Simulation summary

formula	symmetry	case	method	result
In2BaTe4	Cccm, #66	-	DFT-r2SCAN	calculated band gap 1.3 eV
Pt2Sc5	Ibam, #72	-	DFT-r2SCAN	density 7.12 g/cm³; energy above competing phases 25 meV/atom; cohesive energy 5.37 eV/atom; states at Fermi level 0.93 per eV per atom
Mo16Mg7PbO32	I-42m, #121	-	r2SCAN+U	formation energy -2.2 eV/atom
Zr3MgN	Pm-3m, #221	(1 0 0) face	DFT-r2SCAN	surface energy 1.6 J/m2